First-principles data

At the HSE06 level, a Ga-for-Al substitution adjacent to a La-for-Al substitution (GaAl–LaAl) in corundum (Al2O3) (q = +1, S = 1/2, approximately C1 symmetry) shows a total aluminum spin population of -0.01 electrons, a total gallium spin population of -0.01 electrons, a total lanthanum spin population of 0.02 electrons and a total oxygen spin population of 1.00 electrons. At the PBEsol on HSE06 geometries level, a Zn-for-Al substitution adjacent to a H interstitial defect (Zn_Al–H_i) in AlN (Q = +1, S = 1/2, point group ~Cs) shows a total aluminum spin population of 0.03 electrons, a total hydrogen spin population of 0.00 electrons, a total nitrogen spin population of 0.91 electrons and a total zinc spin population of 0.06 electrons.